When a substitutional Sc impurity at the Si site in 3C-silicon carbide (F-43m) (3C polytype, charge 0, spin 1/2, about C3v symmetry, nucleus: C with 3 Si at 1.87 Å and 1 Sc at 2.17 Å, with the most spin) is calculated with PBEsol on HSE06 geometries, the isotropic HFCC for ¹³C is 32.4 MHz, the dipolar ¹³C hyperfine coupling constant T (A∥ = a_iso + 2T) is 35.8 MHz and the Voronoi atomic spin population ρ is 0.376 electrons. We ran PBEsol on HSE06 geometries on a substitutional Mo impurity in cubic diamond (carbon) (charge +1, spin 1/2, about C2v symmetry, nucleus: C with 3 C at 1.50 to 1.52 Å and 1 Mo at 1.85 Å, 1.85 Å from the atom with the most spin, mean of 2 alike) and found that its isotropic HFCC for ¹³C is -10.5 MHz, its dipolar ¹³C hyperfine coupling constant T (A∥ = a_iso + 2T) is -1.02 MHz and its Voronoi atomic spin population ρ is 0.021 electrons.